Calculations on Ga on Al's site next to interstitial H in wurtzite AlN (P63mc) with HSE06 yield a pairing energy (> 0 is attractive) for Ga(Al)^{0} + H(i)^{+1} → (Ga(Al)-H(i))^{+1} of 0.00 eV and a pairing energy (> 0 is attractive) for Ga(Al)^{0} + H(i)^{-1} → (Ga(Al)-H(i))^{-1} of 0.04 eV. Calculations on the (Zr(Al)–Hf(Al)) defect complex in α-Al2O3 with PBE0 yield a pairing energy (> 0 is attractive) for Hf(Al)^{+1} + Zr(Al)^{+1} → (Hf(Al)-Zr(Al))^{+2} of -0.34 eV, a pairing energy (> 0 is attractive) for Hf(Al)^{+1} + Zr(Al)^{0} → (Hf(Al)-Zr(Al))^{+1} of 0.68 eV, a pairing energy (> 0 is attractive) for Hf(Al)^{0} + Zr(Al)^{0} → (Hf(Al)-Zr(Al))^{0} of 1.61 eV, a pairing energy (> 0 is attractive) for Hf(Al)^{0} + Zr(Al)^{-1} → (Hf(Al)-Zr(Al))^{-1} of 2.21 eV and a pairing energy (> 0 is attractive) for Hf(Al)^{-1} + Zr(Al)^{-1} → (Hf(Al)-Zr(Al))^{-2} of 1.85 eV. With HSE06, we obtain for the (Nb(Hf)–In(Hf)) defect complex in monoclinic HfO2 a pairing energy (> 0 is attractive) for E_F = E_v + E_g/2 of 0.33 eV, a pairing energy (> 0 is attractive) for n-type limit, E_F = E_c of -0.22 eV and a pairing energy (> 0 is attractive) for neutral defects of 3.51 eV. With HSE06, we obtain for the (F(i)–Hf(Zr)) defect complex in m-ZrO2 (remark: Hf_Zr–F_i(+1) can rearrange into a lower defect; Hf_Zr–F_i can rearrange into a lower defect; F_i(+1) can rearrange into a lower defect; F_i can rearrange into a lower defect) a pairing energy (> 0 is attractive) for Hf(Zr)^{0} + F(i)^{+1} → (Hf(Zr)-F(i))^{+1} of 0.01 eV.